When the (1 1 1) surface of K2C2O4 (potassium oxalate) in Pbam is calculated with r2SCAN+rVV10, the surface energy is 0.3 J/m2.
When the (311) surface of Gd2Al3 in Fdd2 is calculated with r2SCAN, the surface energy is 1.2 J/m2.
We ran r2SCAN on an Y2LaGe4(1 1 4) slab in Immm and found that its surface energy is 0.9 J/m2.
We ran r2SCAN on a Pd8Ge2As(1 1 -2) slab in C2/m and found that its surface energy is 1.3 J/m2.
We ran r2SCAN+rVV10 on a GaKTe2(2 1 1) slab in I-42d and found that its surface energy is 0.4 J/m2.
We ran RPBE on a Pd3B(0 3 1) slab in Pnma and found that its surface energy is 1.1 J/m2.
We ran r2SCAN on the (10-11) surface of Ba3In2WO9 in P-3m1 and found that its surface energy is 1.1 J/m2.
We ran r2SCAN on the (105) surface of NdCo2B2 in I4/mmm (no spin) and found that its surface energy is 2.1 J/m2.
We ran r2SCAN on the (20-1) surface of Ga2AlAsSe3 in Cm and found that its surface energy is 0.5 J/m2.
When a V3FeZn2O11(1 0 1) slab in P-1 is calculated with r2SCAN, the surface energy is 0.6 J/m2.
When a scheelite-type strontium molybdate(1 1 4) slab in I41/a is calculated with r2SCAN+rVV10, the surface energy is 0.8 J/m2.
We ran r2SCAN+rVV10 on a Th2Ge(1 1 0) slab in I4/mcm and found that its surface energy is 1.7 J/m2.
When a VBiSrO5(1 0 -2) slab in P-1 is calculated with PBEsol, the surface energy is 0.4 J/m2.
When the (1 1 0) surface of Ca(OH)2 (slaked lime) in P21/c is calculated with r2SCAN, the surface energy is 0.5 J/m2. Experimentally, Ca(OH)2 (P-3m1) has a mean surface energy of 1.18 J/m² (296 K, total surface energy, heat of solution).
We ran r2SCAN on the (1 0 1) surface of Ba2PbO4 (barium orthoplumbate) in Pbam and found that its surface energy is 0.5 J/m2.
We ran r2SCAN on a Mg2Sc2Y(0 0 1) slab in I4/mmm and found that its surface energy is 1.0 J/m2.